First-principles data

## magnesium- and vanadium-codoped wurtzite AlN, with 25% and 12.5% of cation sites occupied, respectively, stress-free, one quasi-random Al30Mg12V6N48 cell, uniform polarization reversal through the layered hexagonal structure
r2SCAN+rVV10 results
V‡ per cation site: 20.86 Å3
lattice parameter ratio c/a of the transition-state structure: 1.329
theoretical VBM–CBM gap (at the transition state): 0.84 eV

## layered hexagonal (held flat) GaN with In on 16.7% of the cation sites, clamped to the wurtzite phase's (0001) plane at +3% biaxial strain, one quasi-random Ga40In8N48 cell
r2SCAN+rVV10 results
cell volume per cation: 23.38 Å3
c/a ratio: 1.458
mean biaxial stress (tension positive): -4.0 GPa

## polar orthorhombic (Pca21) Hf₀.₅Zr₀.₅O₂ with Si on 3.12% of the cation sites and Ce on 3.12% of the cation sites, stress-free, one quasi-random Hf15Zr15SiCeO64 cell, uniform polarization reversal with the polar and spacer layers swapping roles
r2SCAN+rVV10 results
remark: another path to the same state is lower
V‡ per cation site: 35.60 Å3
theoretical VBM–CBM gap (at the transition state): 2.50 eV

## Hf₀.₂₅Zr₀.₇₅O₂ in the tetragonal P42/nmc structure with Ga replacing 12.5% of the cations, charge-balanced by vacancies on 3.12% of the O sites, stress-free, one quasi-random Zr21Hf7Ga4O62 cell
r2SCAN+rVV10 results
remark: the tetragonal cell is distorted, and is tetragonal only on average
cell volume per cation: 33.07 Å3